Simulation summary

harmonic transition-state theory on r2SCAN+rVV10//rev-vdW-DF2 run on elementary step Ru(dmbd)(CO)3* → Ru(CH3C(CH)C(CH2)CH3)(CO)3* + H* on NH-precovered Ru(0001) (3.8 NH/nm²), 1.59 nm² cell, dmbd: 2,3-dimethylbutadiene (remark: the same calculation in rev-vdW-DF2 missed its lab check on clean surfaces' barriers; a ligand is bound by another atom than usual; DFT didn't follow the whole path; may be too fast, as any rise to the separated fragments isn't counted) finished: log10 of the forward rate constant in s⁻¹ at 200 °C = 9.6, log10 of the forward rate constant in s⁻¹ at 300 °C = 10.4, log10 of the forward rate constant in s⁻¹ at 400 °C = 10.9
harmonic transition-state theory on rev-vdW-DF2 run on N2O* → NO* + N* on Ir(111) with 2.5 Me-amd per nm², 1.61 nm² cell, Me-amd: N,N'-dimethylacetamidinate (remark: this method missed its lab check on clean surfaces' barriers; the barrier may be too high, as the path starts above the reactants' lowest state) finished: log10 of the forward rate constant in s⁻¹ at 200 °C = 5.7, log10 of the forward rate constant in s⁻¹ at 300 °C = 6.9, log10 of the forward rate constant in s⁻¹ at 400 °C = 7.8, log10 of the reverse rate constant in s⁻¹ at 300 °C, per site at unit coverages = -2.7, log10 of the unblocked reaction probability per gas-surface encounter at 300 °C (no blocking by the layer) = -0.5
harmonic transition-state theory on optB88-vdW//rev-vdW-DF2 run on the reaction Rh(acac)(cod)* → Rh(cyclo[CH2CH2CHCHCH2CHCHCH])(acac)* + H* on Rh(211) precovered with 5.6 CH3 per nm², 1.78 nm² cell, acac: acetylacetonate, cod: 1,5-cyclooctadiene (remark: the same calculation in rev-vdW-DF2 missed its lab check on clean surfaces' barriers; may be too fast, as any rise to the separated fragments isn't counted) finished: log10 of the forward rate constant in s⁻¹ at 200 °C = 0.2, log10 of the forward rate constant in s⁻¹ at 300 °C = 2.3, log10 of the forward rate constant in s⁻¹ at 400 °C = 3.8, log10 of the unblocked reaction probability per gas-surface encounter at 300 °C (no blocking by the layer) = -7.6
harmonic transition-state theory on rev-vdW-DF2 run on reaction Si2Cl6* → 2 SiCl3* on Ni/Si-terminated NiSi(111) precovered with 0.6 iPr-dad per nm², 1.54 nm² cell, iPr-dad: 1,4-diisopropyl-1,4-diazabutadiene (remark: this method missed its lab check on clean surfaces' barriers; only an estimate, as no saddle converged; may be too fast, as any rise to the separated fragments isn't counted) finished: log10 of the forward rate constant in s⁻¹ at 200 °C = 7.6, log10 of the forward rate constant in s⁻¹ at 300 °C = 8.4, log10 of the forward rate constant in s⁻¹ at 400 °C = 9.0, log10 of the unblocked reaction probability per gas-surface encounter at 300 °C (no blocking by the layer) = -3.2
harmonic transition-state theory on rev-vdW-DF2 run on HfH(NH)Cl(a) → HfHCl(a) + NH(a), HfN(100), Hf/N termination (remark: this method missed its lab check on barriers) finished: log10 of the forward rate constant in s⁻¹ at 200 °C = -12.0, log10 of the forward rate constant in s⁻¹ at 300 °C = -7.6, log10 of the forward rate constant in s⁻¹ at 400 °C = -4.5, log10 of the reverse rate constant in s⁻¹ at 300 °C, per site at unit coverages = 8.3
harmonic transition-state theory on RPBE//rev-vdW-DF2 run on the reaction CF2* → CF* + F* on Mo(110) (remark: no saddle, as the path falls straight to the products) finished: log10 of the forward rate constant in s⁻¹ at 200 °C = 12.1, log10 of the forward rate constant in s⁻¹ at 300 °C = 12.2, log10 of the forward rate constant in s⁻¹ at 400 °C = 12.3, log10 of the reverse rate constant in s⁻¹ at 300 °C, per site at unit coverages = -8.1
harmonic transition-state theory on RPBE//rev-vdW-DF2 run on the reaction SiH3Cl* → SiH3* + Cl* on Si-terminated CoSi2(111) precovered with 1.8 PF3 per nm², 1.12 nm² cell (remark: the reactant is unbound in this method, so this means little) finished: log10 of the forward rate constant in s⁻¹ at 200 °C = 1.9, log10 of the forward rate constant in s⁻¹ at 300 °C = 3.6, log10 of the forward rate constant in s⁻¹ at 400 °C = 4.8
harmonic transition-state theory on optB88-vdW//rev-vdW-DF2 run on the reaction RuH2(PF3)3* → RuH(PF3)3* + H* on Al/Ru-terminated RuAl(110) (remark: the same calculation in rev-vdW-DF2 missed its lab check on barriers) finished: log10 of the forward rate constant in s⁻¹ at 200 °C = 13.0, log10 of the forward rate constant in s⁻¹ at 300 °C = 13.1, log10 of the forward rate constant in s⁻¹ at 400 °C = 13.1, log10 of the reverse rate constant in s⁻¹ at 300 °C, per site at unit coverages = 10.6
harmonic transition-state theory on rev-vdW-DF2 run on reaction Zr(CH3)2Cp2* → Zr(CH3)Cp2* + CH3* on Al-terminated D023-ZrAl3(110) (remark: this method missed its lab check on barriers; the barrier may be too low, as DFT didn't follow the whole path; the barrier may be far too high, as the path may not begin at the reactant's lowest pose) finished: log10 of the forward rate constant in s⁻¹ at 200 °C = 7.0, log10 of the forward rate constant in s⁻¹ at 300 °C = 8.2, log10 of the forward rate constant in s⁻¹ at 400 °C = 9.0, log10 of the reverse rate constant in s⁻¹ at 300 °C, per site at unit coverages = 0.5, common logarithm of the reaction probability per molecule striking the surface from the gas at 300 °C = -4.0
harmonic transition-state theory on r2SCAN+rVV10//rev-vdW-DF2 run on reaction H2O* + O* → 2 OH* on Ru/Si-terminated CsCl-type RuSi(110) precovered with 14.4 Si per nm², 0.97 nm² cell (remark: the same calculation in rev-vdW-DF2 missed its lab check on clean surfaces' barriers; the surface itself rearranges) finished: log10 of the site-normalized forward rate constant in s⁻¹ at unit coverages, 200 °C = 5.0, log10 of the site-normalized forward rate constant in s⁻¹ at unit coverages, 300 °C = 5.7, log10 of the site-normalized forward rate constant in s⁻¹ at unit coverages, 400 °C = 6.3
harmonic transition-state theory on RPBE//rev-vdW-DF2 run on the reaction Mo((CH3)3CN)2(N(CH3)2)2* → Mo(CH3C(CH2)(CH3)N)((CH3)3CN)(N(CH3)2)2* + H* on Si-terminated tetragonal MoSi2(112) precovered with 4.8 CH3 per nm², 1.65 nm² cell (remark: the surface itself rearranges; the layer rearranges into a higher form than its reference, and a lower one may exist; may be too fast, as any rise to the separated fragments isn't counted; the reactant is unbound in this method, so this means little) finished: log10 of the forward rate constant in s⁻¹ at 200 °C = -61.6, log10 of the forward rate constant in s⁻¹ at 300 °C = -49.6, log10 of the forward rate constant in s⁻¹ at 400 °C = -41.2